Computed values

Compound  Symmetry  Method  Valence-band spin splitting [meV]  Valence-band spin-splitting strength α_v [eV Å]  SOC-induced conduction-band spin splitting [meV]  Spin-splitting coefficient α_CB [eV Å]
KLiS (potassium lithium sulfide)  P6_3/mmc  r2SCAN + spin-orbit coupling  0.00  0.00  0.00  0.00